Simulation summary

Q: What does HISS give for a near-interface C dangling bond with three Si neighbours in SiO$_{2}$ on the polar 4H-SiC surfaces (0.8 Å into the 4H-SiC from interface 2, the C face, (000-1), of 4H-SiC against SiO2, total charge -1, reaction: C-H + H in a bond of the channel → bare C + H2) (remark: one path at one site in one model; the bonds that change differ from those named; an end point may not be fully relaxed; more than one step, with one saddle converged; the same calculation in HSE06 missed its lab check)?
A: The energy of the transition state relative to the neutral dangling bond alone, H2 in the gas and an electron at the conduction edge of 4H-SiC is 1.61 eV.